Crystal  System  Method  Remark  Result
aminated monoclinic HfO2(001) slab with 3.8 NH2 and 3.8 OH per nm², both in bridge sites  surface N atom (bonded to 2 H, and to C of the adsorbate; donating an H bond to O; 1.7 Å above the adsorbate-free surface's top heavy atom) beside reacted CoCp(CO)2 (turned into C7H7CoNO2 (with NH2 from the slab, on Hf)), adsorbed at an areal density of 0.95/nm²  HSE06 ΔSCF on r2SCAN+rVV10 geometries  its lab check passed, but had no case like this; the surface is metastable, as it has a lower form; other products may be lower; less sure, as electrons probably drifted into a level that the hole pulls down  N 1s binding energy (referenced to the vacuum level of the adsorbate-free surface, calibrated to one measured line) 404.40 eV
amorphous SiO2 with 4.1 OH per nm²  band of the Si-O stretch of OH bonded to Si (mixed with the motion of the slab's own bonds; the 2nd highest in wavenumber of 3 such; 2 modes per cell) at the reacting site after the step O-H* + HfCl4 → O-HfCl3* + HCl, 1.5 nm² cell  DFT-PBEsol  not checked against measurements; one small patch, and a learned potential made the glass; the product may have lower forms  absolute IR intensity A per cell (E-field perpendicular to the surface) 35 km/mol